Calculated properties

Si-I, Al(Si)-Niᵢ associate, charge 0, spin 1/2, about Cs symmetry, nucleus: Si with 1 Ni at 2.32 Å and 4 Si at 2.35 to 2.45 Å, 2.32 Å from the atom with the most spin by hybrid DFT (HSE06) → net spin on the atom (in its Voronoi cell) 0.067 electrons, net s spin on the atom (in its PAW sphere) 0.002 electrons, net p spin on the atom (in its PAW sphere) 0.031 electrons, net d spin on the atom (in its PAW sphere) -0.002 electrons
monoclinic HfO₂ (space group P2₁/c, no. 14), Fe(Hf) center, charge +1, spin 5/2, about C1 symmetry, nucleus: Fe with 6 O at 1.80 to 2.21 Å, part of the defect and with the most spin by hybrid DFT (HSE06) → net spin on the atom (in its Voronoi cell) 3.704 electrons, net s spin on the atom (in its PAW sphere) 0.023 electrons, net p spin on the atom (in its PAW sphere) 0.026 electrons, net d spin on the atom (in its PAW sphere) 3.619 electrons
3C-SiC (space group F-43m), vacancy of Si next to interstitial H, 3C polytype, charge 0, spin 3/2, about C3v symmetry, nucleus: C with 3 Si at 1.85 Å, with the most spin, mean of 3 alike by r2SCAN on HSE06 geometries (remark: a state with opposed spins is lower; not HSE06's ground state) → net spin on the atom (in its Voronoi cell) 0.730 electrons